DFT results

With DFT-LDA, we obtain for Pca21-phase Hf<sub>0.5</sub>Zr<sub>0.5</sub>O<sub>2</sub> doped with 6.25% La and 6.25% Al (cation-site basis) and containing 3.12% compensating O vacancies (O-site basis) (stress-free, one Hf<sub>14</sub>Zr<sub>14</sub>La<sub>2</sub>Al<sub>2</sub>O<sub>62</sub> SQS, most favourable unconstrained ferroelectric reversal path identified in a cell of 32 f.u.) (remark: not checked against measurements; the polar phase is strongly distorted; the path passes a structure below both polar states) a switching barrier of 10.8 meV per formula unit. With r²SCAN, we obtain for wurtzite GaN with Sc on 16.7% of the cation sites ((0001) film at -1% biaxial strain, one quasi-random Ga40Sc8N48 cell, lowest unconstrained path found for polarization reversal in 48 formula units) (remark: not checked against measurements) a switching barrier of 103.6 meV per formula unit.